Simulation summary

r2SCAN meta-GGA predicts that MgMnAl$_9$ in P6$_3$/mmc, hexagonal has a Mn–Al nearest-neighbor distance of 2.44 Å and a Mg–Al nearest-neighbor distance of 3.19 Å.
r2SCAN meta-GGA gives MnCoPt$_6$ in P4/mmm, tetragonal a ⟨V$_{Bader}$⟩(Mn) of 9.5 Å³, a ⟨V$_{Bader}$⟩(Co) of 9.8 Å³ and a ⟨V$_{Bader}$⟩(Pt) of 16.4 Å³.
r²SCAN+rVV10 shifted to the HSE06 gap predicts that Ba$_3$OS$_2$ in C2/c, monoclinic has a n$_∞$ of 2.04, an electronic dielectric constant of 4.17, a refractive index at 589 nm of 2.12, a long-wavelength birefringence of 0.021, a birefringence at 589 nm of 0.022 and a ν$_d$ of 18.
r²SCAN+rVV10 predicts that Nb2PdSe2S4 in C2/m has a band center ε_3p − E$_F$ of occupied S states of -3.46 eV.
r2SCAN meta-GGA predicts that Li$_3$Ra$_2$TaN$_4$ in C2/c, monoclinic has a calculated band gap of 2.68 eV.
r2SCAN meta-GGA predicts that Ti$_6$WIr$_5$ in Cmmm, orthorhombic has a modulus of rigidity (G) of 87.9 GPa, an E of 235 GPa, a Poisson's ratio of 0.34, a density ρ of 13.3 g/cm³, a bulk modulus of 238 GPa and a universal anisotropic index of 0.24.
r2SCAN meta-GGA gives Dion–Jacobson layered perovskite RbBiNb$_2$O$_7$ an electric field gradient V$_{zz}$ at Rb of -1.19 ×10²¹ V/m², an asymmetry parameter of the electric field gradient at Rb of 0.89, a magnitude of e²qQ/h at the Rb site of 3.84 MHz, a position of the highest-frequency peak in the rubidium NQR spectrum of 2.16 MHz, an electric field gradient V$_{zz}$ at Bi of 37.9 ×10²¹ V/m² and an asymmetry parameter of the electric field gradient at Bi of 0.84.
r2SCAN meta-GGA gives Hf$_4$TiZn$_3$ in P4/mmm, tetragonal a ⟨V$_{Bader}$⟩(Hf) of 18.6 Å³, a ⟨V$_{Bader}$⟩(Ti) of 14.8 Å³ and a ⟨V$_{Bader}$⟩(Zn) of 19.2 Å³.